vacancy-compensated Al-doped Pca2₁ HfO₂, Al on 12.5% of cation sites and vacancies on 3.12% of O sites, (001) film at 0% biaxial strain, one quasi-random Hf28Al4O62 cell, uniform polarization reversal with the polar and spacer layers swapping roles; r2SCAN+rVV10 (remark: not checked against measurements; a more distorted form of the stress-free polar phase is lower); energy barrier for polarization reversal 16.4 meV per formula unit; relative energy of the reversed state (initial state = 0, dopants not redistributed) -20.9 meV per formula unit; P_s = ΔP/2 along the c axis 30.5 μC/cm2
Al:ZrO₂ (polar Pca2_1, 12.5% cation substitution, adjacent cation planes ⊥ a filled in sequence, compensating vacancies on 3.12% of O sites), stress-free, Zr28Al4O62 cell, lowest unconstrained path found for polarization reversal in 32 formula units; r2SCAN+rVV10 (remark: not checked against measurements; the polar phase is strongly distorted); energy barrier for polarization reversal 41.5 meV per formula unit
vacancy-compensated Sc-doped Pca2₁ HfO₂, Sc on 6.25% of cation sites and vacancies on 1.56% of O sites, (001) film at -1% biaxial strain, one quasi-random Hf30Sc2O63 cell, uniform polarization reversal with the polar and spacer layers swapping roles; PBEsol (remark: not checked against measurements); energy barrier for polarization reversal 67.1 meV per formula unit; relative energy of the reversed state (initial state = 0, dopants not redistributed) 15.3 meV per formula unit; P_s = ΔP/2 along the c axis 53.3 μC/cm2
polar o-Hf₀.₅Zr₀.₅O₂ co-doped on the cation sublattice with Sc (6.25%) and W (3.12%), stress-free, one quasi-random Zr15Hf14Sc2WO64 cell, uniform polarization reversal through the tetragonal structure; r2SCAN+rVV10 (remark: not checked against measurements); energy barrier for polarization reversal 61.8 meV per formula unit; relative energy of the reversed state (initial state = 0, dopants not redistributed) -1.0 meV per formula unit; P_s = ΔP/2 along the c axis 53.6 μC/cm2
vacancy-compensated Sc-doped Pca2₁ Hf₀.₅Zr₀.₅O₂, Sc on 12.5% of cation sites and vacancies on 3.12% of O sites, (111) film at 0% biaxial strain, one quasi-random Hf14Zr14Sc4O62 cell, uniform polarization reversal with the polar and spacer layers swapping roles; PBEsol (remark: not checked against measurements); energy barrier for polarization reversal 37.5 meV per formula unit; relative energy of the reversed state (initial state = 0, dopants not redistributed) 28.5 meV per formula unit; P_s = ΔP/2 along the c axis 41.2 μC/cm2
wurtzite GaN with Mg on 16.7% of the cation sites and Si on 16.7% of the cation sites, (0001) film at 0% biaxial strain, one quasi-random Ga32Mg8Si8N48 cell, uniform polarization reversal through the layered hexagonal structure; HSE06 on r2SCAN+rVV10 geometries (remark: not checked against measurements); energy barrier for polarization reversal 530.8 meV per formula unit
vacancy-compensated La-doped Pca2₁ ZrO₂, La on 6.25% of cation sites and vacancies on 1.56% of O sites, (001) film at +3% biaxial strain, one quasi-random Zr30La2O63 cell, uniform polarization reversal with oxygen crossing the cation planes, through Pbcm; r2SCAN+rVV10 (remark: not checked against measurements); energy barrier for polarization reversal 143.0 meV per formula unit; relative energy of the reversed state (initial state = 0, dopants not redistributed) 7.4 meV per formula unit; P_s = ΔP/2 along the c axis 72.2 μC/cm2
polar orthorhombic (Pca21) HfO2 with Mg on 3.12% of the cation sites and Mo on 3.12% of the cation sites, stress-free, one quasi-random Hf30MgMoO64 cell, lowest unconstrained path found for polarization reversal in 32 formula units; PBEsol (remark: not checked against measurements); energy barrier for polarization reversal 51.4 meV per formula unit
cation–anion codoped Pca2₁ Hf₀.₅Zr₀.₅O₂ (Y on 12.5% of cation sites, F on 6.25% of anion sites), stress-free, one quasi-random Hf14Zr14Y4O60F4 cell, lowest unconstrained path found for polarization reversal in 32 formula units; HSE06 on r2SCAN+rVV10 geometries (remark: not checked against measurements); energy barrier for polarization reversal 40.9 meV per formula unit
vacancy-compensated Ba-doped Pca2₁ Hf₀.₅Zr₀.₅O₂, Ba on 3.12% of cation sites and vacancies on 1.56% of O sites, (001) film at -1% biaxial strain, one quasi-random Zr16Hf15BaO63 cell, lowest unconstrained path found for polarization reversal in 32 formula units; r2SCAN (remark: not checked against measurements); energy barrier for polarization reversal 33.1 meV per formula unit
polar orthorhombic (Pca21) Hf0.5Zr0.5O2 with Gd on 12.5% of the cation sites and F on 6.25% of the anion sites, stress-free, one quasi-random Hf14Zr14Gd4O60F4 cell, uniform polarization reversal with the polar and spacer layers swapping roles; r2SCAN+rVV10 (remark: not checked against measurements); energy barrier for polarization reversal 78.5 meV per formula unit; relative energy of the reversed state (initial state = 0, dopants not redistributed) 55.5 meV per formula unit; P_s = ΔP/2 along the c axis 48.2 μC/cm2
wurtzite-type AlN with lithium substituted on 2.08% and silicon on 4.17% of the cation sites, stress-free, one quasi-random Al45Si2LiN48 cell, lowest unconstrained path found for polarization reversal in 48 formula units; r2SCAN+rVV10 (remark: not checked against measurements); energy barrier for polarization reversal 87.8 meV per formula unit
Cd-substituted wurtzite ZnS (41.7% cation-site substitution), stress-free, one quasi-random Zn28Cd20S48 cell, uniform polarization reversal through the layered hexagonal structure; r2SCAN+rVV10 (remark: not checked against measurements); energy barrier for polarization reversal 273.3 meV per formula unit; relative energy of the reversed state (initial state = 0, dopants not redistributed) -0.3 meV per formula unit; P_s = ΔP/2 along the c axis 59.4 μC/cm2
wurtzite ZnO with Cd on 8.33% of the cation sites, (0001) film at +1% biaxial strain, one quasi-random Zn44Cd4O48 cell, uniform polarization reversal through the layered hexagonal structure; LDA (remark: not checked against measurements); energy barrier for polarization reversal 209.5 meV per formula unit; relative energy of the reversed state (initial state = 0, dopants not redistributed) 0.0 meV per formula unit; P_s = ΔP/2 along the c axis 81.6 μC/cm2
polar o-HfO₂ co-doped on the cation sublattice with Mg (3.12%) and W (3.12%), stress-free, one quasi-random Hf30MgWO64 cell, uniform polarization reversal with the polar and spacer layers swapping roles; HSE06 on r2SCAN+rVV10 geometries (remark: not checked against measurements; may be too low, as this method's own top may lie elsewhere); energy barrier for polarization reversal 26.5 meV per formula unit
Be-substituted wurtzite Zn₀.₆₇Mg₀.₃₃O (4.17% cation-site substitution), stress-free, one quasi-random Zn30Mg16Be2O48 cell, lowest unconstrained path found for polarization reversal in 48 formula units; r2SCAN (remark: not checked against measurements); energy barrier for polarization reversal 51.7 meV per formula unit
wurtzite-type AlN with zinc substituted on 16.7% and titanium on 16.7% of the cation sites, (0001) film at -2% biaxial strain, one quasi-random Al32Zn8Ti8N48 cell, uniform polarization reversal through the layered hexagonal structure; r2SCAN+rVV10 (remark: not checked against measurements); energy barrier for polarization reversal 480.9 meV per formula unit; relative energy of the reversed state (initial state = 0, dopants not redistributed) -2.2 meV per formula unit; P_s = ΔP/2 along the c axis 138.8 μC/cm2
wurtzite Al0.67Sc0.33N with As on 4.17% of the anion sites, stress-free, one quasi-random Al32Sc16N46As2 cell, lowest unconstrained path found for polarization reversal in 48 formula units; LDA (remark: not checked against measurements); energy barrier for polarization reversal 67.8 meV per formula unit
vacancy-compensated Be-doped Pca2₁ ZrO₂, Be on 3.12% of cation sites and vacancies on 1.56% of O sites, (001) film at +2% biaxial strain, one quasi-random Zr31BeO63 cell, uniform polarization reversal with the polar and spacer layers swapping roles; PBEsol (remark: not checked against measurements); energy barrier for polarization reversal 15.9 meV per formula unit; relative energy of the reversed state (initial state = 0, dopants not redistributed) 3.3 meV per formula unit; P_s = ΔP/2 along the c axis 39.3 μC/cm2
vacancy-compensated Sr-doped Pca2₁ HfO₂, Sr on 6.25% of cation sites and vacancies on 3.12% of O sites, (111) film at -2% biaxial strain, one quasi-random Hf30Sr2O62 cell, uniform polarization reversal with oxygen crossing the cation planes, through Pbcm; PBEsol (remark: not checked against measurements); energy barrier for polarization reversal 131.3 meV per formula unit; relative energy of the reversed state (initial state = 0, dopants not redistributed) 1.0 meV per formula unit; P_s = ΔP/2 along the c axis 63.1 μC/cm2
polar orthorhombic (Pca21) HfO2 with Ti on 6.25% of the cation sites, (001) film at 0% biaxial strain, one quasi-random Hf30Ti2O64 cell, uniform polarization reversal with oxygen crossing the cation planes, through Pbcm; PBEsol (remark: not checked against measurements); energy barrier for polarization reversal 156.3 meV per formula unit; relative energy of the reversed state (initial state = 0, dopants not redistributed) 0.1 meV per formula unit; P_s = ΔP/2 along the c axis 68.4 μC/cm2
vacancy-compensated Ca-doped Pca2₁ Hf₀.₂₅Zr₀.₇₅O₂, Ca on 3.12% of cation sites and vacancies on 1.56% of O sites, stress-free, one quasi-random Zr24Hf7CaO63 cell, lowest unconstrained path found for polarization reversal in 32 formula units; HSE06 on r2SCAN+rVV10 geometries (remark: not checked against measurements); energy barrier for polarization reversal 33.2 meV per formula unit
wurtzite-type AlN with magnesium substituted on 16.7% and hafnium on 16.7% of the cation sites, (0001) film at +3% biaxial strain, one quasi-random Al32Mg8Hf8N48 cell, uniform polarization reversal through the layered hexagonal structure; r2SCAN (remark: not checked against measurements); energy barrier for polarization reversal 94.0 meV per formula unit; relative energy of the reversed state (initial state = 0, dopants not redistributed) -5.7 meV per formula unit; P_s = ΔP/2 along the c axis 96.4 μC/cm2
wurtzite-type AlN with calcium substituted on 8.33% and titanium on 8.33% of the cation sites, (0001) film at 0% biaxial strain, one quasi-random Al40Ca4Ti4N48 cell, uniform polarization reversal through the layered hexagonal structure; LDA (remark: not checked against measurements); energy barrier for polarization reversal 323.7 meV per formula unit; relative energy of the reversed state (initial state = 0, dopants not redistributed) 14.3 meV per formula unit; P_s = ΔP/2 along the c axis 127.3 μC/cm2
vacancy-compensated Mg-doped Pca2₁ HfO₂, Mg on 6.25% of cation sites and vacancies on 3.12% of O sites, (111) film at 0% biaxial strain, one quasi-random Hf30Mg2O62 cell, uniform polarization reversal through the tetragonal structure; HSE06 on r2SCAN+rVV10 geometries (remark: not checked against measurements; the tetragonal structure is distorted); energy barrier for polarization reversal 45.3 meV per formula unit
polar o-HfO₂ co-doped on the cation sublattice with Sc (9.38%) and P (9.38%), stress-free, one quasi-random Hf26Sc3P3O64 cell, uniform polarization reversal with oxygen crossing the cation planes, through Pbcm; HSE06 on r2SCAN+rVV10 geometries (remark: not checked against measurements); energy barrier for polarization reversal 178.8 meV per formula unit
polar o-phase (Pca21) Hf₀.₅Zr₀.₅O₂ containing uncompensated O vacancies at a site concentration of 1.56%, (111) film at 0% biaxial strain, one quasi-random Hf16Zr16O63 cell, uniform polarization reversal with the polar and spacer layers swapping roles; r2SCAN (remark: not checked against measurements); energy barrier for polarization reversal 59.9 meV per formula unit; relative energy of the reversed state (initial state = 0, dopants not redistributed) 8.2 meV per formula unit; P_s = ΔP/2 along the c axis 52.1 μC/cm2
HfO₂ (Pca2₁) doped with Sn at 6.25% of the cation sublattice, (001) film at -2% biaxial strain, one quasi-random Hf30Sn2O64 cell, uniform polarization reversal through the tetragonal structure; PBEsol (remark: not checked against measurements); energy barrier for polarization reversal 79.3 meV per formula unit; relative energy of the reversed state (initial state = 0, dopants not redistributed) 0.6 meV per formula unit; P_s = ΔP/2 along the c axis 59.3 μC/cm2
polar orthorhombic (Pca21) HfO2 with Ca on 3.12% of the cation sites, compensating vacancies on 1.56% of the O sites and uncompensated vacancies on 3.12% of the O sites, stress-free, one quasi-random Hf31CaO61 cell, uniform polarization reversal with oxygen crossing the cation planes, through Pbcm; LDA (remark: not checked against measurements); energy barrier for polarization reversal 152.1 meV per formula unit; relative energy of the reversed state (initial state = 0, dopants not redistributed) 13.9 meV per formula unit; P_s = ΔP/2 along the c axis 65.7 μC/cm2
polar o-ZrO₂ co-doped on the cation sublattice with La (3.12%) and V (3.12%), stress-free, one quasi-random Zr30LaVO64 cell, uniform polarization reversal with oxygen crossing the cation planes, through Pbcm; PBEsol (remark: not checked against measurements); energy barrier for polarization reversal 123.2 meV per formula unit; relative energy of the reversed state (initial state = 0, dopants not redistributed) -1.6 meV per formula unit; P_s = ΔP/2 along the c axis 71.3 μC/cm2
polar o-HfO₂ co-doped on the cation sublattice with Y (12.5%) and W (6.25%), stress-free, one quasi-random Hf26Y4W2O64 cell, uniform polarization reversal with oxygen crossing the cation planes, through Pbcm; LDA (remark: not checked against measurements); energy barrier for polarization reversal 166.4 meV per formula unit; relative energy of the reversed state (initial state = 0, dopants not redistributed) 1.2 meV per formula unit; P_s = ΔP/2 along the c axis 69.7 μC/cm2
wurtzite-type AlN with strontium substituted on 4.17% and germanium on 4.17% of the cation sites, stress-free, one quasi-random Al44Sr2Ge2N48 cell, uniform polarization reversal through the layered hexagonal structure; r2SCAN (remark: not checked against measurements); energy barrier for polarization reversal 292.2 meV per formula unit; relative energy of the reversed state (initial state = 0, dopants not redistributed) 5.1 meV per formula unit; P_s = ΔP/2 along the c axis 132.0 μC/cm2